Simulation summary

compound, symmetry, functional, result
Nb3CrFe8, R3m, r2SCAN, mean Bader basin volume (Nb) 14.9 Å³; mean Bader basin volume (Cr) 12.6 Å³; mean Bader basin volume (Fe) 12.9 Å³
Ca2B8O13(OH)2, P-1, r2SCAN, mean Bader basin volume (Ca) 12.1 Å³; mean Bader basin volume (H) 2.1 Å³; mean Bader basin volume (B) 1.4 Å³; mean Bader basin volume (O) 14.7 Å³
Mg14CrAl, P-6m2, r2SCAN, mean Bader basin volume (Mg) 15.7 Å³; mean Bader basin volume (Cr) 57.4 Å³; mean Bader basin volume (Al) 51.7 Å³
RhIr3Ge4, Pm, r2SCAN, mean Bader basin volume (Rh) 16.4 Å³; mean Bader basin volume (Ir) 18.6 Å³; mean Bader basin volume (Ge) 13.0 Å³
RbSb2F7, P21/c, r²SCAN+rVV10, mean Bader basin volume (Rb) 24.8 Å³; mean Bader basin volume (Sb) 19.4 Å³; mean Bader basin volume (F) 15.0 Å³
C4H8ErNO8, P21, r²SCAN+rVV10, mean Bader basin volume (N) 15.8 Å³; mean Bader basin volume (H) 4.1 Å³; mean Bader basin volume (Er) 12.2 Å³; mean Bader basin volume (C) 5.9 Å³; mean Bader basin volume (O) 14.9 Å³
CrFe2Pd8, C2/m, r2SCAN, mean Bader basin volume (Cr) 10.9 Å³; mean Bader basin volume (Fe) 10.6 Å³; mean Bader basin volume (Pd) 16.0 Å³
Y6Pd2In, Immm, r2SCAN, mean Bader basin volume (Y) 22.1 Å³; mean Bader basin volume (Pd) 32.8 Å³; mean Bader basin volume (In) 45.7 Å³
C10H12N4O3, P21, r²SCAN+rVV10, mean Bader basin volume (C) 7.6 Å³; mean Bader basin volume (H) 5.3 Å³; mean Bader basin volume (O) 14.9 Å³; mean Bader basin volume (N) 13.7 Å³
Rh2O2F3, C2/c, r2SCAN, mean Bader basin volume (Rh) 11.2 Å³; mean Bader basin volume (O) 10.1 Å³; mean Bader basin volume (F) 11.4 Å³
Mn2Pd3Au2, C2/m, r2SCAN, mean Bader basin volume (Mn) 11.1 Å³; mean Bader basin volume (Pd) 16.3 Å³; mean Bader basin volume (Au) 19.2 Å³
Sc5Au4Ga, P4/mmm, r2SCAN, mean Bader basin volume (Sc) 11.2 Å³; mean Bader basin volume (Au) 27.8 Å³; mean Bader basin volume (Ga) 25.1 Å³
Ca3CuAl4, Pmmn, r2SCAN, mean Bader basin volume (Ca) 16.1 Å³; mean Bader basin volume (Cu) 28.1 Å³; mean Bader basin volume (Al) 29.3 Å³
Sr3CeTh2As6, C2/m, r²SCAN+rVV10, mean Bader basin volume (Sr) 19.9 Å³; mean Bader basin volume (Ce) 20.8 Å³; mean Bader basin volume (Th) 23.3 Å³; mean Bader basin volume (As) 36.8 Å³
YFe8Al4, I4/mmm, r2SCAN, mean Bader basin volume (Y) 14.5 Å³; mean Bader basin volume (Fe) 15.2 Å³; mean Bader basin volume (Al) 11.4 Å³
Y6NiRh5, Cmmm, r2SCAN, mean Bader basin volume (Y) 14.7 Å³; mean Bader basin volume (Ni) 21.5 Å³; mean Bader basin volume (Rh) 25.6 Å³
Ca2MgAu3Al4, P-4m2, r2SCAN, mean Bader basin volume (Ca) 14.4 Å³; mean Bader basin volume (Mg) 7.0 Å³; mean Bader basin volume (Au) 37.5 Å³; mean Bader basin volume (Al) 14.2 Å³
NaPu(PO4)2, C2/m, r²SCAN+U, mean Bader basin volume (Na) 9.6 Å³; mean Bader basin volume (Pu) 14.8 Å³; mean Bader basin volume (P) 3.0 Å³; mean Bader basin volume (O) 17.2 Å³
FeBO3, Pnma, r²SCAN+U, mean Bader basin volume (Fe) 7.6 Å³; mean Bader basin volume (B) 1.4 Å³; mean Bader basin volume (O) 12.5 Å³
Ta2NbP, Cmcm, r2SCAN, mean Bader basin volume (Ta) 16.4 Å³; mean Bader basin volume (Nb) 15.8 Å³; mean Bader basin volume (P) 17.1 Å³
low clinoenstatite MgSiO3, -, r2SCAN, mean Bader basin volume (Mg) 4.7 Å³; mean Bader basin volume (Si) 2.8 Å³; mean Bader basin volume (O) 14.8 Å³
ZnZr4S8, R-3m, r2SCAN, mean Bader basin volume (Zn) 12.0 Å³; mean Bader basin volume (Zr) 12.7 Å³; mean Bader basin volume (S) 27.4 Å³
Ni3Rh7, C2/m, r2SCAN, mean Bader basin volume (Ni) 10.4 Å³; mean Bader basin volume (Rh) 14.1 Å³
LiUF5, I41/a, r²SCAN+U, mean Bader basin volume (Li) 2.9 Å³; mean Bader basin volume (U) 15.2 Å³; mean Bader basin volume (F) 13.6 Å³
AcPdPtO6, P-31c, r2SCAN, mean Bader basin volume (Pd) 10.8 Å³; mean Bader basin volume (Pt) 12.0 Å³; mean Bader basin volume (Ac) 22.5 Å³; mean Bader basin volume (O) 13.7 Å³
CaNi2Ir3, P6/mmm, r2SCAN, mean Bader basin volume (Ca) 12.4 Å³; mean Bader basin volume (Ni) 11.8 Å³; mean Bader basin volume (Ir) 19.4 Å³
Y2Pd4P3, I-4m2, r2SCAN, mean Bader basin volume (Y) 15.1 Å³; mean Bader basin volume (Pd) 19.1 Å³; mean Bader basin volume (P) 17.3 Å³
Ba3CoTa2O9, P-3m1, r²SCAN+U, mean Bader basin volume (Ba) 21.3 Å³; mean Bader basin volume (Co) 9.2 Å³; mean Bader basin volume (Ta) 9.0 Å³; mean Bader basin volume (O) 12.8 Å³
Ca8PN4, F-43m, r2SCAN, mean Bader basin volume (Ca) 16.1 Å³; mean Bader basin volume (P) 52.3 Å³; mean Bader basin volume (N) 23.9 Å³
RbHTeOF4, C2/c, r2SCAN, mean Bader basin volume (Rb) 26.4 Å³; mean Bader basin volume (H) 1.5 Å³; mean Bader basin volume (Te) 16.5 Å³; mean Bader basin volume (O) 17.4 Å³; mean Bader basin volume (F) 16.6 Å³
La2YbRhO6, P21/c, r2SCAN, mean Bader basin volume (La) 18.2 Å³; mean Bader basin volume (Yb) 11.5 Å³; mean Bader basin volume (Rh) 11.7 Å³; mean Bader basin volume (O) 12.6 Å³
C14H10N2O4PtS4, P-1, r²SCAN+rVV10, mean Bader basin volume (N) 12.8 Å³; mean Bader basin volume (H) 4.8 Å³; mean Bader basin volume (Pt) 21.5 Å³; mean Bader basin volume (C) 9.1 Å³; mean Bader basin volume (O) 17.3 Å³; mean Bader basin volume (S) 25.6 Å³